{"compound": "orthorhombic La2Cu3Ge", "space_group": "Pmm2", "method": "SOGGA11", "formation energy [eV/atom]": -0.45}
{"compound": "tetragonal ordered Cd0.25Mg0.75O", "space_group": "P-4m2", "method": "PBEsol+SOC", "remark": "doubtful", "directionally averaged hole effective mass (harmonic mean) [m_0]": 1.208}
{"compound": "orthorhombic Rb2Pt3Te4", "space_group": "Fmmm", "method": "SCAN", "remark": "doubtful: it includes the strain energy of another functional's geometry", "formation energy [eV/atom]": -0.73}
{"compound": "cubic YAlF6", "space_group": "Fm-3m", "method": "HSE", "average volume per atom [Å³ per atom]": 15.7}
{"compound": "WPtCu", "space_group": "P-6m2", "system": "on the lattice of NbPtCu", "method": "r2SCAN+SOC", "electronic DOS in a window of about ±0.2 eV centered on the Fermi energy [states/eV per atom]": 0.422, "mean magnitude of the group velocity on the Fermi surface [10⁵ m/s]": 5.443}
{"compound": "rhombohedral ScNiF6", "space_group": "R-3", "system": "at 3 GPa", "method": "r²SCAN", "highest spin moment of any atom [μ_B]": 2.250}
{"compound": "tetragonal ScGaAl2N4", "space_group": "P-42m", "system": "-4.5% uniaxial strain along [001], other dimensions held", "method": "AM05", "elastic strain energy [meV atom⁻¹]": 17.77, "uniaxial normal stress (compression negative) [GPa]": -10.96}
{"compound": "hexagonal Sb2Te", "system": "+0.8% uniaxial strain along [1-100]", "method": "rVV10", "electronic DOS in a window of about ±0.2 eV centered on the Fermi energy [states/eV per atom]": 0.059, "elastic strain energy [meV atom⁻¹]": 0.315, "uniaxial normal stress (compression negative) [GPa]": 0.386}
{"compound": "tetragonal CdZn2S3", "space_group": "I-4m2", "system": "+1.5% biaxial strain in the (001) plane", "method": "PBE0", "calculated band gap E_g [eV]": 3.44}
{"compound": "CdBe4S4Se", "space_group": "R3m", "method": "r²SCAN", "remark": "without LO-TO splitting", "highest-frequency Γ mode without LO–TO splitting [cm^-1]": 639}
{"compound": "orthorhombic InSnSb2", "space_group": "Cmmm", "system": "on the lattice of AuSnSb2", "method": "mBEEF", "remark": "doubtful", "mean magnitude of the group velocity on the Fermi surface [10⁵ m/s]": 9.604}
{"compound": "A15 Ta3Pt", "method": "HSE", "formation energy [eV/atom]": -0.51}
{"compound": "monoclinic InGa2BP4", "space_group": "Cm", "method": "GFN1-xTB (tight binding)", "average volume per atom [Å³ per atom]": 20.5}
{"compound": "NaGeP", "space_group": "P63mc", "method": "WC", "m_e* [m_0]": 0.27}
{"compound": "trigonal Al3NPAs", "space_group": "P3m1", "method": "AM05", "calculated band gap E_g [eV]": 0.00}
{"compound": "trigonal W2Ta2S7Se", "space_group": "P3m1", "method": "rVV10", "C33 [GPa]": 60.25, "C44 [GPa]": 9.81, "Poisson's ratio from the Hill-averaged bulk and shear moduli": 0.270}
{"compound": "monoclinic Lu4S4TeSe", "space_group": "C2/m", "system": "on the lattice of Y4S4TeSe", "method": "HSE", "average distance from each atom to its closest neighbor [Å]": 2.738, "average distance from the Lu site to its 6 nearest neighbors [Å]": 2.800}
{"compound": "monoclinic CsRbPb2F6", "space_group": "Pm", "method": "TASK", "remark": "doubtful", "m_e* [m_0]": 1.31}
{"compound": "trigonal YSc4InN6", "space_group": "P3m1", "method": "GGA-PBEsol", "calculated minimum direct energy gap [eV]": 1.067}
{"compound": "monoclinic Ca2Bi2O7", "space_group": "C2/m", "system": "on the lattice of Ca2V2O7", "method": "GGA-PBEsol", "lowest zone-center optical phonon frequency (negative if imaginary) [cm^-1]": -117.2}
{"compound": "hexagonal NaNbS2", "space_group": "P6_3/mmc", "method": "HSE06@PBE", "calculated band gap E_g [eV]": 0.99}
{"compound": "HgZn3STe3", "space_group": "P3m1", "method": "DFT-LDA", "average volume per atom [Å³ per atom]": 27.0}
{"compound": "orthorhombic Nb3MoRu2", "space_group": "Cmmm", "system": "+0.75% biaxial strain in the (001) plane", "method": "LAK", "electronic DOS in a window of about ±0.2 eV centered on the Fermi energy [states/eV per atom]": 0.610}
{"compound": "orthorhombic SrCu3S2O2", "space_group": "Amm2", "method": "TM", "remark": "doubtful: it includes the strain energy of another functional's geometry", "ΔH_mix relative to SrCu3O4 (Cmmm) and SrCu3S4 (Cmmm) [meV atom⁻¹]": 109.7}